Simulation summary

formula  space group  functional  result
Hg1 Li2 O4 Si1  I-42m, No. 121  ensemble Monte Carlo (on r2SCAN's valleys corrected by HSE06)  percentage fall in electron velocity from its maximum on doubling the field at 600 K 29 %; electron vd,max (600 K) 1.662 10⁷ cm/s; field strength at which the electron drift velocity rises to 90% of its maximum (T = 600 K) 560 kV/cm; μe along the field (Monte Carlo, 600 K) 32 cm2/V·s; electric field at peak electron drift velocity at 600 K 750 kV/cm; mean electron energy ⟨E⟩ (F = 100 kV/cm, T = 600 K) 0.086 eV
indium aluminum phosphide (InAlP2)  P-4m2, No. 115  ensemble Monte Carlo (on r2SCAN's valleys corrected by HSE06)  percentage fall in electron velocity from its maximum on doubling the field at 600 K 14 %; electron vd,max (600 K) 0.844 10⁷ cm/s; field strength at which the electron drift velocity rises to 90% of its maximum (T = 600 K) 96 kV/cm; μe along the field (Monte Carlo, 600 K) 120 cm2/V·s; mean electron energy ⟨E⟩ (F = 100 kV/cm, T = 600 K) 0.160 eV; electron ⟨v⟩ over the first 50 nm travelled at F = 100 kV/cm and T = 600 K 0.78 10⁷ cm/s
gallium aluminum phosphide (Ga3AlP4)  P-43m, No. 215  ensemble Monte Carlo (on r2SCAN's valleys corrected by HSE06)  percentage fall in electron velocity from its maximum on doubling the field at 600 K 14 %; electron vd,max (600 K) 0.644 10⁷ cm/s; field strength at which the electron drift velocity rises to 90% of its maximum (T = 600 K) 120 kV/cm; μe along the field (Monte Carlo, 600 K) 76 cm2/V·s; mean electron energy ⟨E⟩ (F = 100 kV/cm, T = 600 K) 0.138 eV; electron ⟨v⟩ over the first 50 nm travelled at F = 100 kV/cm and T = 600 K 0.54 10⁷ cm/s
Ge1 Hg1 Li2 O4  I-42m, No. 121  ensemble Monte Carlo (on r2SCAN's valleys corrected by HSE06)  percentage fall in electron velocity from its maximum on doubling the field at 600 K 33 %; electron vd,max (600 K) 1.658 10⁷ cm/s; field strength at which the electron drift velocity rises to 90% of its maximum (T = 600 K) 410 kV/cm; μe along the field (Monte Carlo, 600 K) 43 cm2/V·s; electric field at peak electron drift velocity at 600 K 550 kV/cm; mean electron energy ⟨E⟩ (F = 100 kV/cm, T = 600 K) 0.088 eV
CuHg2BS4  I-4  ensemble Monte Carlo (on r2SCAN's valleys corrected by HSE06)  percentage fall in electron velocity from its maximum on doubling the field at 600 K 12 %; electron vd,max (600 K) 0.946 10⁷ cm/s; field strength at which the electron drift velocity rises to 90% of its maximum (T = 600 K) 33 kV/cm; μe along the field (Monte Carlo, 600 K) 320 cm2/V·s; mean electron energy ⟨E⟩ (F = 100 kV/cm, T = 600 K) 0.478 eV; electron ⟨v⟩ over the first 50 nm travelled at F = 100 kV/cm and T = 600 K 1.68 10⁷ cm/s